formula; symmetry; system; method; result
Ge2MoN4; P63/mmc; no spin; r²SCAN; "density 6.15 g/cm³; cohesive energy 5.00 eV/atom"
Ba6Ni3Sc2IrO18; R-3m; -; r²SCAN+U; density 6.60 g/cm³
Cd2Sc2O5; Pbam; -; r²SCAN+rVV10; "density 6.01 g/cm³; energy above competing phases 54 meV/atom; cohesive energy 5.52 eV/atom"
Ti2Zr2Al3Fe3Li2O18; P321, #150; -; r²SCAN; "density 4.44 g/cm³; cohesive energy 6.16 eV/atom"
SnSrO; P21/m, #11; -; r²SCAN; "density 5.64 g/cm³; energy above competing phases 218 meV/atom; cohesive energy 4.40 eV/atom; states at Fermi level 0.07 per eV per atom"
CaNi5N4; P-4m2; -; r²SCAN; "density 4.29 g/cm³; energy above competing phases 205 meV/atom; cohesive energy 4.48 eV/atom; states at Fermi level 0.56 per eV per atom"
Cu4GeO6; C222, #21; -; r²SCAN+U; "density 5.65 g/cm³; energy above competing phases 60 meV/atom"
Nb2SiO7; P4/mbm, #127; -; r²SCAN+rVV10; "density 4.43 g/cm³; energy above competing phases 254 meV/atom; cohesive energy 6.55 eV/atom"
ZrIn2BaSe6; Pnma, #62; -; r²SCAN; "density 5.59 g/cm³; energy above competing phases 83 meV/atom; cohesive energy 4.05 eV/atom"
NbPdAgO4; Imm2, #44; -; r²SCAN; "density 6.87 g/cm³; energy above competing phases 105 meV/atom; cohesive energy 5.10 eV/atom"
CaMg3Cd2Bi2Sb2; P2/m; -; r²SCAN; "density 5.83 g/cm³; energy above competing phases 38 meV/atom; cohesive energy 2.36 eV/atom; states at Fermi level 0.04 per eV per atom"
Cu4PtLa; F-43m, #216; -; r²SCAN; "density 10.66 g/cm³; energy above competing phases 111 meV/atom; cohesive energy 4.51 eV/atom; states at Fermi level 0.60 per eV per atom"